compound	symmetry	system	method	remark	result
rhombohedral Na2Sr7O8	R-3m, no. 166	-	r2SCAN+rVV10	-	net spin moment 0.00 μB per atom
rhombohedral GaHfSe3	R-3, no. 148	neutral Se vacancy, Se-rich	r2SCAN+D4	-	defect formation energy 2.61 eV
irarsite (IrAsS)	P213, no. 198	Ge substitutional on As	the study of a defect (r2SCAN+rVV10, along one configuration coordinate)	-	width of the acceptor-related luminescence band at room temperature 0.15 eV
BaSr2AgCdS3F3	P-4m2	-	r2SCAN meta-GGA	-	cell volume per atom 20.8 Å³ per atom
tetragonal GeTaO4F	P4/n, no. 85	-	HSE06 hybrid DFT	-	calculated band-gap energy 6.19 eV
BaTi2As2O	P4/mmm	-	r2SCAN meta-GGA	-	site magnetic moment (max.) 0.44 Bohr magnetons; spontaneous magnetization 0.00 T; unsigned degree of spin polarisation at E_F 0.00 %; magnetic energy difference ΔE = E_other − E_FM (lowest-energy other order) -25 meV per magnetic atom
monoclinic TiAs2O5	P21, no. 4	-	HSE06 hybrid DFT	-	calculated min. direct gap 4.81 eV; ρ 2.71 g/cm³
cubic magnesium polonide	F-43m, no. 216	-	r2SCAN+rVV10	-	bulk elastic modulus 33 GPa
orthorhombic ordered K0.75Li0.25PrPd6O8	Imm2, no. 44	-	r2SCAN meta-GGA	4f levels left out	calculated band-gap energy 0.00 eV
TiSiO4	Cmmm	-	r2SCAN+rVV10	-	net spin moment 0.00 μB per atom
Hf3Os2Tl	P4/mmm	-	r2SCAN meta-GGA	-	net spin moment 0.00 μB per atom
hexagonal RbZnSb	P63/mmc, no. 194	-	DD-RSH-CAM	-	calculated electronic band gap from the dielectric-dependent range-separated hybrid DD-RSH-CAM 1.47 eV
monoclinic Nd5Al3Ti3O18	C2/m, no. 12	-	HSE06 hybrid DFT	4f moments left out	net spin moment 0.00 μB per atom
monoclinic GeSi6	C2, no. 5	-	HSEsol	-	cell volume per atom 20.4 Å³ per atom
Ge16O	Cm	no spin	r2SCAN meta-GGA	-	formation energy per atom -0.08 eV per atom
hexagonal InTa6Si6N15	P-62m, no. 189	-	r2SCAN meta-GGA	the magnetic order is undecided	net spin moment 0.04 μB per atom
orthorhombic Zn2PdO4	Cmmm, no. 65	-	HSE06 hybrid DFT	-	net spin moment 0.00 μB per atom
antiperovskite La3AlC	-	compare: mixture	PBEsol against the same mixture	-	PBEsol energy relative to the mixture of competing phases 76 meV/atom
orthorhombic VMnP	Pnma, no. 62	-	HSE06 hybrid DFT	-	calculated band-gap energy 0.00 eV
monoclinic Ge10Se17F6	C2, no. 5	-	r2SCAN+rVV10	-	calculated band-gap energy 1.51 eV
triclinic Cs2PtGe2	P-1, no. 2	-	r2SCAN+rVV10	-	net spin moment 0.00 μB per atom
LaBi2O4I	P4/mmm	element: O, temperature: 1200, vacancies: 2	PET-MAD corrected by r2SCAN, by classical dynamics	-	log₁₀ of the oxygen self-diffusion coefficient (or its upper limit) from molecular dynamics with a DFT-corrected interatomic potential at 1200 K with 2% of O sites vacant -5.58 cm²/s; log σ_ion (or upper bound) for O at T = 1200 K and 2% O-site vacancy concentration 0.12 log₁₀ of S/cm; activation energy of oxygen self-diffusion with 2% vacancies on the oxygen sublattice from molecular dynamics with a DFT-corrected interatomic potential 0.32 eV
tetragonal KPd4Se2Br4	P-42m, no. 111	-	r2SCAN meta-GGA	-	formation energy per atom -0.65 eV per atom
monoclinic MnAuO2	C2/m, no. 12	-	DFT (PBEsol)	-	site magnetic moment (max.) 3.03 Bohr magnetons; spontaneous magnetization 0.00 T; magnetic energy difference ΔE = E_other − E_FM (lowest-energy other order) -96 meV per magnetic atom